Compound & System & Functional & Remark & Result \\
\hline
superlattice of alternating (001) layers of anatase TiO$_2$ and SiO$_2$ & 3 and 1 cation planes in turn, stress-free, space group C2 & r2SCAN+rVV10 & not checked against measurements & fractional contribution of oxygen to the valence band edge 0.90; fractional contribution of titanium to the valence band edge 0.10; Ti-projected weight of the conduction band edge 0.98 \\
rutile TiO2 with 1 La for Ti and 1 interstitial H in 8 formula units & lowest arrangement found, stress-free, space group P1 & r2SCAN+rVV10 & not checked against measurements; the rutile cell is partly reconstructed & fractional contribution of oxygen to the valence band edge 0.96; Ti-projected weight of the conduction band edge 0.93; O-projected weight of the conduction band edge 0.06 \\